First-principles data

We ran DFT (r2SCAN) on Bi2TiO5 (space group Cmc21) and found that its net moment is 0.0 μB per atom. We ran DFT (r2SCAN) on Hf3Co8Ga (space group R3m) and found that its density is 11.25 g/cm³, its energy above competing phases is 58 meV/atom, its cohesive energy is 5.23 eV/atom and its states at Fermi level is 0.87 per eV per atom. When Ti6CN2 (space group P4_2/mnm) is calculated with DFT (r2SCAN), the net moment is 0.0 μB per atom. We ran DFT (r2SCAN) on the cubic TiPbO3 (310) surface (space group Pm-3m) and found that its surface energy is 0.9 J/m².